HSE06 predicts that KYO2 (potassium yttrium oxide) (P6_3/mmc) has a computed band gap of 5.7 eV. HISS+SOC predicts that MgCu2SiSe4 (Pmn2_1) has a computed band gap of 2.6 eV. PBEsol predicts that Sr2SeTe (R3m) has a computed band gap of 1.7 eV. TASK gives Cs4AuHCl2 (P2/m) (+1.5% uniaxial strain along [010]) a computed band gap of 4.2 eV.